Calculated properties

crystal & space group & system & method & remark & result \\
\hline
zincblende GaAs & F-43m, No. 216 & H–vacancy defect pair (H_i–V_As), net spin 0 μB at charge +2 and 1 μB at charge +1, in a metastable form at charge +1 & DD-r2SCAN & one charge is never the lowest (negative U); such values missed their lab check & structural relaxation energy of the q = +2 state from the atomic positions of the q = +1 state 0.55 eV; mean number of phonons emitted (Huang–Rhys factor) on relaxing in charge state +2 from the charge +1 geometry 42; effective harmonic phonon energy of the q = +2 potential energy curve in the +2/+1 configuration coordinate diagram 13 meV; structural relaxation energy of the q = +1 state from the atomic positions of the q = +2 state 0.43 eV; mean number of phonons emitted (Huang–Rhys factor) on relaxing in charge state +1 from the charge +2 geometry 32; effective harmonic phonon energy of the q = +1 potential energy curve in the +2/+1 configuration coordinate diagram 13 meV \\
wurtzite ZnO & P6$_{3}$mc & K atom occupying a Zn lattice site, charge 0, spin 1/2, about Cs symmetry, nucleus: Zn with 4 O at 1.95 to 1.98 Å, 3.32 Å from the atom with the most spin & PBEsol on HSE06 geometries & another electronic state than HSE06's; the isotropic part lacks core polarization & ⁶⁷Zn Fermi contact parameter a -3.52 MHz; ⁶⁷Zn dipolar hyperfine coupling T (A∥ = a_iso + 2T) 0.45 MHz \\
α-cristobalite SiO2(101) with 4.9 single silanols per nm² & - & reaction O-H* + SiI4 → O-SiI3* + HI (first ligand exchange), 1.63 nm² cell & HSE06-D3(BJ)//r2SCAN+rVV10 with a CCSD(T) cluster correction & not checked against measurements & ΔE_ads of the pre-reaction complex (negative when bound) -0.84 eV; ΔE from infinitely separated reactants to infinitely separated products -0.77 eV; E(adsorbed products before desorption) − E(separated reactants) -1.22 eV; ΔE_des (gaseous product) 0.45 eV \\
tetragonal BaTiO3 & P4mm, No. 99 & Ca substituting for Ti (Ca_Ti) & HSE06 & the perfect host is probably unstable at 0 K; a further charge may be stable & highest thermodynamically stable charge state 0.00 e; lowest thermodynamically stable charge state -2 e \\